Calculations on a nitrogen interstitial defect in m-hafnium(IV) oxide (charge 0, spin 1/2, about C1 symmetry, nucleus: Hf with 7 O at 2.09 to 2.29 Å and 1 N at 2.19 Å, 2.19 Å from the atom with the most spin) with DD-PBE0 on HSE06 geometries (remark: the isotropic part lacks core polarization) yield an isotropic ¹⁷⁷Hf hyperfine coupling a of -10.7 MHz and an axial ¹⁷⁷Hf hyperfine coupling b (A∥ = a + 2b) of 0.73 MHz.
With HSE, we obtain for a nitrogen-on-oxygen substitution in hafnium zirconate in Pc, no. 7 (polar orthorhombic phase, Hf and Zr in alternate (001) planes, charge +2, spin 1/2, on the O site with 2 Hf and 1 Zr at a mean 2.11 Å, about C1 symmetry, nucleus: Hf with 6 O at 1.99 to 2.29 Å and 1 N at 2.10 Å, 2.1 Å from the atom with the most spin) (remark: the isotropic part lacks core polarization) an isotropic ¹⁷⁷Hf hyperfine coupling a of -15.6 MHz and an axial ¹⁷⁷Hf hyperfine coupling b (A∥ = a + 2b) of 1.98 MHz.